Formula; Space group; Functional; Stiffness matrix element C33 [GPa]; Stiffness matrix element C44 [GPa]; ν_VRH; Polycrystalline longitudinal sound velocity [km/s]; Transverse wave speed c_T in a polycrystalline solid [km/s]; Debye characteristic temperature from elastic data [K]
rorisite (CaFCl); P4/nmm; DFT-PBEsol; 68.52; 34.15; 0.285; 5.602; 3.073; 399.5